Cd2Pb2SnS5 [R3m] by PET-OMat-S+D3(BJ) (machine-learned potential) -> polycrystalline shear modulus in the Voigt-Reuss-Hill approximation 27.48 GPa, Hill-averaged Young's modulus 71.93 GPa, stiffness matrix element C11 93.39 GPa, stiffness matrix element C12 44.60 GPa, stiffness matrix element C13 47.46 GPa, stiffness matrix element C33 99.67 GPa
Nb1 Ru3 Ta2 Ti3 V3 [No. 35] by r²SCAN+rVV10 -> electronic DOS in a window of about ±0.4 eV centered on the Fermi energy 0.902 states/eV per atom
Co2 In1 Y2 [No. 71] by DFT-r2SCAN -> average volume per atom 21 Å3/atom
As2 Ca1 Mn2 [No. 164] by DFT (LDA) (remark: not the ground state) -> magnetization M 0.9 μB per atom